When wurtzite Al0.75Sc0.25N co-doped with Ca (4.17% of cation sites) and Hf (4.17% of cation sites) (fully relaxed Al32Sc12Hf2Ca2N48 supercell, one special quasi-random structure) is calculated with DFT (LDA) (remark: the same calculation in r2SCAN+rVV10 missed its lab check), the electromechanical coupling kt² is 20.9 %. When a perovskite-type SrTiO3/BaZrO3 superlattice with (001) interfaces (1 and 1 cation planes in turn, stress-free, space group Pc, pseudocubic axes a ≤ b, single domain at 0 K and fixed strain) is calculated with DFT-PBEsol (remark: the same calculation in r2SCAN+rVV10 missed its lab check; the cell is polar, so this may be a frozen ferroelectric's response; omits the quantum motion that keeps real SrTiO3 non-polar), the mean static permittivity is 44.4, the static permittivity normal to the layers is 53.6, the static permittivity along a is 39.7, the static permittivity along b is 39.7 and the static permittivity along c is 53.6. We ran hybrid DFT (HSE06) on wurtzite AlN with Lu on 25% of the cation sites (stress-free, one quasi-random Al36Lu12N48 cell) and found that its longitudinal sound speed along c at open circuit is 7.35 km/s. When CH3CH* + O* -> CH3C* + OH* on Ir (111) is calculated with RPBE//rev-vdW-DF2 (remark: not checked against measurements), the reaction energy (each species adsorbed separately) is -0.76 eV. When substitutional Ir on the Al site at the 52.2° Σ75 (3 -4 0)/(2 -11 10) asymmetric grain boundary in CsCl-type IrAl (antisites at 1.49 at./nm² in the lowest-energy distribution found) is calculated with RPBE (remark: not checked against measurements; a lower structure may exist), the segregation energy from a substitutional site in bulk IrAl (negative if bound) (mean per antisite atom) is -1.95 eV. We ran LAK on r2SCAN geometries on an O atom (bonded to 1 In, 1 Ga and 2 Zn at 1.90 to 2.29 Å) in underdense amorphous InGaZnO4 of density 4.75 g/cm³ (quenched, defect-free, sample ID 8) (remark: such values missed their lab check; a learned potential made the glass) and found that its quadrupole coupling C_Q of ¹⁷O is -2.22 MHz. We ran DFT (r2SCAN) on the O_3≡Ge• center near the Ge(001)/nitrided GeO2 interface (5.1 Å into the amorphous GeO2 from interface 1, total charge 0, reaction: Ge• + H2 → Ge-H + H) (remark: one path at one site in one model; a doubtful saddle; no saddle lies above both ends; not checked against measurements) and found that its forward barrier is 0.97 eV. When gaseous CrBr4⁺ (doublet, cation of: chromium tetrabromide) is calculated with ωB97X-D3(BJ) (remark: a ground state's spin is unsure), the Hirshfeld charge on the Cr atom is 0.47 e, the Hirshfeld charge on each Br atom is 0.13 e, the Hirshfeld spin population on the Cr atom is 1.18 and the Hirshfeld spin population on each Br atom is -0.04. When inward diffusion of O at the Pd(100) surface (1.6 O atoms/nm², from its most stable site on the surface to that up to 2.15 Å deep) is calculated with BEEF-vdW + harmonic transition-state theory on rescaled rev-vdW-DF2 geometries and vibrations, the log10 of the rate constant in s⁻¹ (200 °C) is 0.5, the log10 of the rate constant in s⁻¹ (300 °C) is 2.6 and the log10 of the rate constant in s⁻¹ (400 °C) is 4.1. We ran ωB97M-V/SMD//B3LYP-D4 with no outer waters on the aqueous conversion of [Ba(HO2)(OH)(H2O)6] (distorted dodecahedral, singlet, ligand bound by 1 O, protonated at O) to [Ba(HO2)(OH)(H2O)5] (capped trigonal prismatic, singlet, ligand bound by 1 O, protonated at O) (balanced by liquid water; ligand, in any protonation state: peroxide) (remark: not checked against measurements) and found that its standard Gibbs energy change at 25 °C is 7.4 kJ/mol. We ran r2SCAN-D4/SMD//B3LYP-D4 on the aqueous cleavage of the Si-N bond of Si(NH2)3-NHSiH3 (a cluster model of silicon nitride) by H2SO4 (3 further explicit waters, etchant at 1 mol/L, its parts already together, associative path) (remark: this method missed its lab check) and found that its Gibbs energy of the fourth transition state relative to the separated reactants (Si-O forms, 25 °C) is -72.7 kJ/mol, its Gibbs energy of the fourth intermediate relative to the separated reactants (adduct, 25 °C) is -126.3 kJ/mol, its Gibbs energy of the fifth intermediate relative to the separated reactants (adduct, 25 °C) is -82.9 kJ/mol, its Gibbs energy of the sixth intermediate relative to the separated reactants (adduct, 25 °C) is -90.9 kJ/mol, its Gibbs energy of the seventh transition state relative to the separated reactants (Si-N breaks, 25 °C) is -70.5 kJ/mol and its Gibbs energy of the product complex relative to the separated reactants (25 °C) is -119.6 kJ/mol. When the reaction O-H* + Ru(tmm)(CO)3 → O-Ru(CO)3(tmm·H)* (Ru(tmm)(CO)3 = tricarbonyl(trimethylenemethane)ruthenium) at a full inhibitor layer of aniline (bound by aniline + OH* → C6H6N* + H2O; 2.3 per nm²) on hydroxylated monoclinic ZrO2(-111), with 4.5 bridging OH per nm² (1.33 nm² cell, gas at 10 Pa) is calculated with transition-state theory on rev-vdW-DF2//r2SCAN+rVV10 (remark: not checked against measurements; from a constrained structure, not a true saddle; the product can fall back, so it assumes a further step that takes 1 s; the true top may be higher; with estimated vibrations), the log10 of the net rate per site in s⁻¹, ignoring competing reactions (150 °C) is -17.9, the log10 of the net rate per site in s⁻¹, ignoring competing reactions (250 °C) is -17.1 and the log10 of the net rate per site in s⁻¹, ignoring competing reactions (350 °C) is -16.5. We ran r2SCAN with HSE06 band edges on C at the B position in cubic boron monoarsenide (F-43m, No. 216) (Δμ_i = 0 for all elements, relative to the elemental phases) (remark: not checked against measurements) and found that its formation energy with Fermi level in mid gap is 2.80 eV and its most stable charge with Fermi level in mid gap is 1 e. We ran transition-state theory on rev-vdW-DF2//r2SCAN+rVV10 on the reaction Ru(tmm)(CO)3 → Ru(tmm)(CO)2* + CO* (Ru(tmm)(CO)3 = tricarbonyl(trimethylenemethane)ruthenium) at a full inhibitor layer of butylphosphonic acid (bound by BuPO3H2 → PC4H10O3* + ½ H2; 5.6 per nm²) on pristine (100) surface of TiN (surface cell area 1.78 nm², p = 10 Pa) (remark: not checked against measurements; a surface atom is drawn up, over an unknown barrier; from a constrained structure, not a true saddle; its electronic state is in doubt; the final products' energy is unknown; with estimated vibrations) and found that its log10 of the net rate per site in s⁻¹, ignoring competing reactions (150 °C) is -129.0, its log10 of the net rate per site in s⁻¹, ignoring competing reactions (250 °C) is -104.8 and its log10 of the net rate per site in s⁻¹, ignoring competing reactions (350 °C) is -88.3. When pseudomorphic zinc on palladium (110) (θ = 1 ML) is calculated with r2SCAN+rVV10 (remark: the program warned about an electronic state; the slab's magnetism may be an artefact), the work function is 4.31 eV, the shortest distance from the first layer to substrate Pd is 2.51 Å, the Bader charge per atom of the first layer is 0.39 e and the magnitude of the top layer's Hirshfeld spin moment per atom is 0.01 μB. We ran DD-RSH-CAM on Cr at the Sc position in ordered Sc0.125Al0.875N (Cm, No. 8) (atomically ordered alloy) and found that its distance from the Cr atom to its nearest neighbour, N (charge +2) is 1.77 Å, its displacement of the Cr atom from the lattice site (charge +2) is 0.03 Å, its distance from the Cr atom to its nearest neighbour, N (charge +1) is 1.85 Å, its displacement of the Cr atom from the lattice site (charge +1) is 0.03 Å, its distance from the Cr atom to its nearest neighbour, N (charge 0) is 1.94 Å and its displacement of the Cr atom from the lattice site (charge 0) is 0.02 Å.